Simulation summary

According to DFT-r2SCAN, F_i^{×} in rock-salt lead selenide (Pb-rich limit, 32-atom supercell) has an E_f of -2.02 eV.
At the DFT-PBE level, ordered ZnSe0.4Te0.6 (R3m, rhombohedral) shows a harmonic mean of the directional hole effective masses of 0.214 m_e.
At the AM05+U level, SbFeSe3 (R3, rhombohedral) shows a largest single-site spin moment (m_max) of 3.640 Bohr magnetons.
According to DFT-PBEsol, the (110) surface of Heusler MnRh2Sn (Fm-3m) (6.6 Å film) has a mean density of states in a window of roughly ±0.2 eV centred on EF of 0.730 states/eV per atom, a spin polarisation of the electronic states near the Fermi level of 15.57 % and a largest single-site spin moment (m_max) of 3.811 Bohr magnetons.
According to DFT (LDA), the (001) B-tantala surface (5.4 Å thin film) has an ionization potential of 7.82 eV.
According to PET-OMAD-S (machine-learned potential), ordered In0.5Al0.5As0.5Sb0.5 (Pmm2, orthorhombic) has a modulus of rigidity (Hill average) of 24.86 GPa and an aggregate Young's modulus Y (VRH) of 64.32 GPa.
At the PET-OMat-S+D3(BJ) (machine-learned potential) level, a sheet of BiSbSeTe2 (P2/m) (1 layer) shows a cleavage energy Ecl of 0.39 J m-2.
At the DFT-PBEsol level, Mg substituting for Sr in cubic SrTiO3 (Pm-3m) (1 in 8) shows an a of 3.882 Å, a ⟨dNN⟩ (dopant site, 12-fold coordination) of 2.714 Å and a relative change in volume per atom of -0.833 %.
According to DFT-r2SCAN, Ti3HfCN3 (R3m, rhombohedral) has a mean density of states in a window of roughly ±0.4 eV centred on EF of 0.345 states/eV per atom.
At the PET-OMat-S (machine-learned potential) level, ordered In0.75Al0.25N (C2/m, monoclinic) shows an E_f of -0.02 eV/atom.
At the vdW-DF-C09 level, the (001) β-cesium chloride surface (13.8 Å thin film) shows an ionization potential of 5.51 eV. In the lab, CsCl (Pm-3m) shows an ionisation energy of 7.71 eV (photoelectric threshold).
According to PET-OMat-S (machine-learned potential), the (111) AgCo3 surface (Pm-3m, cubic) (6.4 Å thin film) has a γ_surf of 1.45 J m-2.
According to DFT-PBEsol, the (100) ordered Hf0.5Ti0.5B surface (Pmn2_1, orthorhombic) (9.4 Å thin film) has a calculated energy band gap of 0.00 eV.
At the PET-MAD-S 1.6 (machine-learned potential) level, KNa3Ga6 (I4mm) shows an incompressibility of 31 GPa.
At the DFT-r2SCAN level, ordered In0.5Ga0.5AlO3 (R3, rhombohedral) shows a speed of sound (shear waves, polycrystal) of 4.370 km/s and a θD from elastic constants of 679.3 K.
According to DFT-PBE, the (110) TiMo6 surface (C2/m, monoclinic) (8.6 Å thin film) has an electron work function of 4.25 eV.
At the DFT (LDA) level, iron(II) selenide (P4/nmm, tetragonal) (remark: doubtful: it includes the strain energy of another functional's geometry) shows an E_f of -0.21 eV/atom. Experiment gives it a formation enthalpy of -75.3 kJ/mol (298 K).
At the RPBE level, the (11-20) gallium(III) oxide surface (R-3, rhombohedral) (5.1 Å thin film) shows an ionization potential of 6.96 eV.
At the AM05 level, Mg_Ni in Ruddlesden–Popper potassium tetrafluoronickelate(II) (1 of 4 replaced) shows a net μ_spin per cell of 2 Bohr magnetons and a largest single-site spin moment (m_max) of 1.581 Bohr magnetons.
At the DFT-PBE level, the (11-20) surface of InGaPSb (P3m1) (8.4 Å film) shows an ionization potential of 4.81 eV.
At the DFT-PBE level, ordered Zn0.5Cd0.5Se0.5S0.25Te0.25 (Pmm2, orthorhombic) shows an electron effective mass m* of 0.08 m_e.
At the rev-vdW-DF2 level, a sheet of magnesium chloride (Pmma, orthorhombic) (3-layer stack) shows a harmonic mean of the directional hole effective masses of 1.068 m_e.
According to DFT-PBE, V_I^{×} in CdHgAsI (R3m, rhombohedral) (28-atom simulation cell, with respect to the elemental phases) has an E_f of 2.00 eV.
At the DFT-HSE06 level, the (11-20) surface of Ge3SSeTe (P3m1) (7.9 Å film) shows a calculated energy band gap of 1.11 eV.